Calculated properties

r2SCAN gives Rb2Pt(IO3)6 (R-3) a valence-band hole effective mass within the ab plane of 6.8 mₑ and an effective mass of holes in the c direction of 7.6 mₑ.

r2SCAN+rVV10 gives Rb2NaGaSb2 (Ibam) an effective mass of electrons of 1.00 mₑ.

r2SCAN gives Ni7Pt5 (P1) a ρλ along the worst axis of 12.9 ×10⁻¹⁶ Ω m² and a transport spin polarization of 45 %.

r2SCAN+rVV10 shifted to the HSE06 gap gives TlCaSBr (R3m) an energy at which direct absorption first reaches 1 per micrometre of 3.83 eV, a theoretical optical absorption onset relative to E_g of 0.76 eV, an energy at which direct absorption first reaches 10 per micrometre of 3.95 eV, a direct-transition absorption coefficient α(589 nm) of 0.00 per μm and an ideal solar conversion efficiency of a 0.5 micron thick PV cell without phonon-assisted absorption of 0.4 %.

r2SCAN gives La2Ni3PtSi4 (P-4m2) a 400–700 nm absorption cross section per volume of a sphere in water in the small-particle limit of 18 μm²/μm³ and a 700–1350 nm absorption cross section per volume of a sphere in water in the small-particle limit of 7.6 μm²/μm³.

r2SCAN+rVV10 gives C8H14Cl2N2O2Pd (P-1) a conduction-band effective mass at 19° to the b direction of 8.1 mₑ and an electron effective mass at 20° from [11−1] of 39 mₑ.

r2SCAN predicts that LaRh3Ge2 (P6/mmm) has a real part ε_1 of the complex permittivity for 633 nm light of 0.20 and an imaginary part of the dielectric function at 633 nm of 22.

r2SCAN gives Ti2CoCu (P4/mmm) a formation energy of -0.22 eV/atom.

r2SCAN predicts that ordered LaIr2As1.5P0.5 (P-4m2) has a real part ε_1 of the complex permittivity for 633 nm light of 7.3 and an imaginary part of the dielectric function at 633 nm of 19.

r2SCAN+rVV10 gives Cs(NH3)2Cl (C2/c) a shortest N–H bond length of 1.02 Å, a shortest H–Cl bond length of 2.47 Å and a shortest Cs–N bond length of 3.28 Å.

r2SCAN gives Li3Ca2PaS6 (C2/m) a C46 of -8.1 GPa.

r2SCAN+rVV10 shifted to the HSE06 gap predicts that Tl2BaO2 (R-3m) has a refractive index perpendicular to the c axis at 589 nm of 2.79 and a n_c(589 nm) of 2.87.